First-principles data

## LaCrO3 (R-3c)
r2SCAN+U results
MFP above which phonons contribute half of κ_L at 600 K from the Boltzmann transport equation with r²SCAN+U: 1.5 nm
4-phonon to total scattering rate ratio τ_4ph⁻¹/τ_tot⁻¹ for heat-carrying modes (phonon BTE, r2SCAN+U, 600 K): 24.6 %